{"formula": "Bi2ZnMg2CaN6", "sg": "P1", "xc": "r²SCAN", "conduction-band effective mass [m₀]": 0.14}
{"formula": "Cd3Be2SSe4", "sg": "Imm2", "xc": "GGA-PBEsol", "conduction-band effective mass [m₀]": 0.15}
{"formula": "SnGeSeTe", "sg": "Pmn21", "xc": "optB86b-vdW", "conduction-band effective mass [m₀]": 0.24}
{"formula": "In2MgTe4", "sg": "I4/m", "xc": "DFT-LDA", "conduction-band effective mass [m₀]": 0.21}
{"formula": "GaSrBS4", "sg": "P4/nbm", "xc": "GGA-PBEsol", "conduction-band effective mass [m₀]": 0.48}
{"formula": "PbSrO2", "sg": "Pmmn", "xc": "r²SCAN", "remark": "doubtful", "conduction-band effective mass [m₀]": 0.90}
{"formula": "In2ZnGeO6", "sg": "R3", "xc": "GGA-PBEsol", "conduction-band effective mass [m₀]": 0.18}
{"formula": "RaNa4P2", "sg": "R-3m", "xc": "r²SCAN", "conduction-band effective mass [m₀]": 0.15}
{"formula": "Tl2YLaTe3S", "sg": "Pm", "xc": "vdW-DF-cx", "remark": "doubtful", "conduction-band effective mass [m₀]": 0.74}
{"formula": "Ba6In4AsP7", "sg": "P1", "xc": "r²SCAN", "conduction-band effective mass [m₀]": 0.38}
{"formula": "Sn2Zn2Se3Te", "sg": "Cm", "xc": "AM05", "conduction-band effective mass [m₀]": 0.34}
{"formula": "Sn2Pb3SeTe4", "sg": "R3m", "xc": "HSE", "remark": "doubtful", "conduction-band effective mass [m₀]": 0.13}
{"formula": "In2ScN3", "sg": "Imm2", "xc": "GGA-PBEsol", "conduction-band effective mass [m₀]": 0.25}
{"formula": "filled β-cristobalite-type TaCsN2", "xc": "optB88-vdW", "conduction-band effective mass [m₀]": 0.37}
{"formula": "AlGaTeS", "sg": "P3m1", "xc": "r²SCAN+D3(BJ)", "remark": "doubtful", "conduction-band effective mass [m₀]": 0.51}
{"formula": "Si4Se7S", "sg": "P3m1", "xc": "r²SCAN+D3(BJ)", "conduction-band effective mass [m₀]": 0.38}
{"formula": "Ca2MgSbAs", "sg": "Cmc21", "xc": "DFT-LDA", "conduction-band effective mass [m₀]": 0.31}
{"formula": "TiLi2O3", "sg": "Imm2", "xc": "r²SCAN", "remark": "doubtful", "conduction-band effective mass [m₀]": 1.03}
{"formula": "Ca2Li2PAs", "sg": "P-6m2", "xc": "r²SCAN+D3(BJ)", "conduction-band effective mass [m₀]": 0.49}
{"formula": "W3MoO12", "sg": "Pm", "xc": "HISS", "remark": "doubtful", "conduction-band effective mass [m₀]": 0.42}
{"formula": "AgCuHgSiTe4", "sg": "I-4", "xc": "HSEsol", "conduction-band effective mass [m₀]": 0.08}
{"formula": "MoWSn2S8", "sg": "P3m1", "xc": "HSE", "remark": "doubtful: the gap is so narrow that the bands may be inverted", "conduction-band effective mass [m₀]": 0.59}
{"formula": "Al4InBP6", "sg": "P3m1", "xc": "HLE17", "conduction-band effective mass [m₀]": 0.17}
{"formula": "Rb3KCs4Te4", "sg": "P-43m", "xc": "r²SCAN", "conduction-band effective mass [m₀]": 0.33}